Calculated properties

(101) facet of SiO2 in the α-cristobalite phase capped with 4.9 F per nm², surface F atom (bonded to Si, and to Hf of the adsorbate; level with the adsorbate-free surface's top heavy atom) beside intact adsorbed HfCl4, θ = 0.61 nm⁻² / r2SCAN on r2SCAN+rVV10 geometries / Bader charge of F (ground state): -0.85 e / Bader charge of F (with the core hole, counting its charge): -0.04 e
bare Ir(111) surface, F atom (bonded to S; F-S 1.67 Å; one of 2 alike) of intact adsorbed SF4, θ = 0.98 nm⁻² / r2SCAN on r2SCAN+rVV10 geometries (remark: at best metastable, as a reacted form is lower) / Bader charge of F (ground state): -0.66 e / Bader charge of F (with the core hole, counting its charge): 0.00 e / adsorbate's gain of Bader electrons with the core hole (which overstates the charge transfer): 0.56